Simulation summary

r2SCAN run on cubic HoCu₄In [F4̄3m] finished: electric field gradient Vzz at Ho = 0.00 ×10²¹ V/m², electric field gradient Vzz at Cu = -5.60 ×10²¹ V/m², asymmetry parameter η of the Cu EFG tensor = 0.00, Cu NQCC (absolute value) = 29.8 MHz, position of the highest-frequency peak in the copper NQR spectrum = 14.9 MHz, electric field gradient Vzz at In = 0.00 ×10²¹ V/m²
r2SCAN+rVV10 run on rhombohedral Cs₂KAu₃As₂ [R3̄m] finished: electric field gradient Vzz at Cs = 2.27 ×10²¹ V/m², asymmetry parameter η of the Cs EFG tensor = 0.00, Cs NQCC (absolute value) = 0.188 MHz, position of the highest-frequency peak in the cesium NQR spectrum = 0.040 MHz, electric field gradient Vzz at K = -1.43 ×10²¹ V/m², asymmetry parameter η of the K EFG tensor = 0.00
r2SCAN+rVV10 run on monoclinic RbUO₃I [P2₁/m] finished: electric field gradient Vzz at I = -18.8 ×10²¹ V/m², asymmetry parameter η of the I EFG tensor = 0.10, I NQCC (absolute value) = 313 MHz, position of the highest-frequency peak in the iodine NQR spectrum = 93.8 MHz
r2SCAN run on monoclinic La₂PtGa [P2₁/m] finished: electric field gradient Vzz at Ga = 3.30 ×10²¹ V/m², asymmetry parameter η of the Ga EFG tensor = 0.71, Ga NQCC (absolute value) = 13.6 MHz, position of the highest-frequency peak in the gallium NQR spectrum = 7.37 MHz